Simulation summary

compound  symmetry  system  theory  remark  e²qQ/h of ⁴⁷Ti [MHz]
orthorhombic HfO₂  Pca2₁, orthorhombic  complex of hafnium-site scandium and hafnium-site titanium (ScHf–TiHf), charge 0, spin 1/2, about C1 symmetry, nucleus: Ti with 7 O at 1.98 to 2.28 Å, part of the defect, 2.03 Å from the atom with the most spin  r²SCAN on HSE06 geometries  not checked against measurements; a lower, rearranged state exists; the electron may be partly the host's own  23.5
rutile (O₂Ti)  -  complex of oxygen-site fluorine and oxygen-site fluorine (FO–FO), charge +1, spin 1/2, about C1 symmetry, nucleus: Ti with 6 O at 2.01 to 2.04 Å, with the most spin  r²SCAN on HSE06 geometries  not checked against measurements; this charge is never the stable one  18.8